DFT results

[B3LYP-D4/C-PCM with no outer waters] [Ga(C2H7NO)(C2H8NO)(OH)(H2O)2]³⁺(aq), octahedral, singlet, ligand bound by 2 alcohol OH and 1 amine N, protonated at amine N and coordinated alcohol O ×2; ligand, in any protonation state: ethanolamine: highest ν_harm = 3804 cm^-1